Computed values

## a shorted capacitor of polar (Pca21) HfO2 (111) between Ru(0001) electrodes, 6 cation planes thick, hcp Ru strained to fit the film, abrupt single-domain model, polarization counted from cubic fluorite, with 1/2 H added for each outermost cation at its top interface, at the bottom electrode
PBEsol on r2SCAN+rVV10 geometries results
remark: the same calculation in r2SCAN+rVV10 missed its lab check; includes any change in the interface's bonding
change in the electron barrier on polarization switching (pointing away from the electrode minus toward it): -0.19 eV

## reaction Ta((CH3)3CN)(HN(CH3)2)(N(CH3)2)2N* → Ta((CH3)3CN)(N(CH3)2)2N* + HN(CH3)2* on N-terminated ε-TaN(10-11)
r2SCAN+rVV10//rev-vdW-DF2 results
remark: the same calculation in rev-vdW-DF2 missed its lab check
activation barrier from the adsorbed reactant: 0.40 eV

## Ru(Me-amd)2(CO)2 adsorbed on Ru(10-15), Me-amd: N,N'-dimethylacetamidinate
RPBE//rev-vdW-DF2 results
remark: the same calculation in rev-vdW-DF2 missed its lab check on binding energies; some starts fell apart, so it may be short-lived
harmonic free energy of adsorption at 10 Pa (200 °C): 0.12 eV

## monoclinic HfO<sub>2</sub>(001) surface after amination, with 3.8 bridging NH<sub>2</sub> per nm² and 3.8 bridging OH per nm², band of the symmetric Hf-N stretch of NH bonded to two Hf and Mo (mixed with the antisymmetric Hf-O stretch of O bonded to two Hf and Mo; one mode per cell) at the reacting site after the step N-H* + MoO2Cl2 → N-MoO2Cl* + HCl, 1.1 nm² supercell
PBEsol results
remark: the product may have lower forms
mean length of the stretching bonds: 2.196 Å

## H at an interstitial site near the interface between (001)-oriented bixbyite In<sub>2</sub>O<sub>3</sub> and an amorphous Al<sub>2</sub>O<sub>3</sub> overlayer, 7.3 Å on the In<sub>2</sub>O<sub>3</sub> (bixbyite) side of interface 1, bonded to 1 oxygen at charge +1 but to 2 indium at charge -1
HSE06 results
remark: one site in one model; one charge is only metastable; its depth differs with its charge; this method missed its lab check; includes rebonding
mass-weighted displacement ΔQ between the charge states (+1/-1): 9.0 amu^½ Å

## hydrogen-terminated silicon (100) in the 2×1 reconstruction (one H at each end of every dimer), one impact of a neutral 50 eV Ar atom, incident at 75° from the normal, on a line that passes 1.61 Å from H 1.4 Å above the top and 0.75 Å from H 1.4 Å above the top, slab at 0 K, at the moment of the greatest force on the projectile
r2SCAN molecular dynamics results
remark: one trajectory, not a mean
force on the projectile: 8.7 eV/Å
distance from the projectile to the nearest H atom: 1.93 Å
depth of the projectile (below the host's highest atom, negative above it): -1.82 Å
kinetic energy of the projectile: 36.65 eV

## tetragonal strontium titanium oxide, Pd on the Ti site, spin state with total moment 0 μB for defect charge 0 and 1 μB for defect charge -1
HSE06 + one-dimensional multiphonon theory results
remark: the carrier changes its orbital on the way; depends on the cell's size; may include a distortion of the host itself; from an extrapolated curve; such values missed their lab check badly, and real capture can be far faster
direct multiphonon capture cross-section at 300 K (electron capture at charge 0): 1.4e-16 cm²
direct multiphonon capture cross-section at 150 K (electron capture at charge 0): 2.2e-16 cm²
direct multiphonon capture cross-section at 450 K (electron capture at charge 0): 1e-16 cm²
direct multiphonon capture coefficient at 300 K (electron capture at charge 0): 1.6e-09 cm³/s
activation energy of the capture cross-section near 300 K (electron capture at charge 0): -0.02 eV

## non-crystalline In-Zn oxide of metal composition In:Zn = 5:1, O atom (bonded to 3 In and 1 Zn at 2.15 to 2.20 Å), no defects, quench #4
LAK on r2SCAN geometries results
remark: such values missed their lab check; a learned potential made the glass
quadrupole coupling C_Q of ¹⁷O: 2.58 MHz

## BN (boron nitride) in F-43m, cubic, PKA on the N sublattice, primary knock-on atom with 4 bonds to B, initial kinetic energy 32.6 eV, directed along [-0.08 -1 -0.75], 33° from head-on with a bonded neighbor, aimed 0.4 Å wide of the N atom 2.5 Å ahead, one 184-atom simulation at 0 K
r2SCAN molecular dynamics results
potential energy over the perfect crystal's (at 27.34 fs): 26.45 eV
potential energy over the perfect crystal's (at 39.51 fs): 22.66 eV
potential energy over the perfect crystal's (at 57.96 fs): 22.69 eV
potential energy over the perfect crystal's (at 88.26 fs): 21.29 eV
potential energy over the perfect crystal's (at 130.58 fs): 21.65 eV

## Ge dangling bond with three Ge back-bonds in the near-interface region of Ge(001) covered by HfO<sub>2</sub>, 0.7 Å into the Ge from interface 2, the lower (001) face of Ge against HfO2, total charge 0, reaction: among the atoms of Ge• + HCl, a step that breaks Ge-Ge, Hf-O and O-H and forms Ge-H and Hf-Cl
RPBE results
remark: one path at one site in one model; the end is hardly a minimum; the products have a lower arrangement; not checked against measurements
energy of the final state relative to the neutral dangling bond alone and HCl in the gas: 1.44 eV

## gas-phase reaction Rh(hfac)(CO)<sub>2</sub> + SiH<sub>2</sub>Cl<sub>2</sub> → RhH(SiHCl<sub>2</sub>)(hfac)(CO)<sub>2</sub>, hfac: hexafluoroacetylacetonate
ωB97M-V//ωB97X-D3(BJ) results
remark: this method missed its lab check on transition metals' reaction enthalpies
reaction enthalpy at 298 K: -16.1 kJ/mol
Gibbs energy of reaction at 100 °C and 1 bar: 47.9 kJ/mol
Gibbs energy of reaction at 200 °C and 1 bar: 66.0 kJ/mol
Gibbs energy of reaction at 300 °C and 1 bar: 83.9 kJ/mol
Gibbs energy of reaction at 400 °C and 1 bar: 101.8 kJ/mol

## IrH(PF3)3 adsorbed on Ir(111) precovered with 5.0 P per nm², 1.61 nm² cell
RPBE//rev-vdW-DF2 results
remark: the same calculation in rev-vdW-DF2 missed its lab check on clean surfaces
formation energy (against Ir(s), HF(g), PH3(g) and H2(g)): -4.43 eV
change in adsorption energy from the clean surface (positive if weaker): 0.78 eV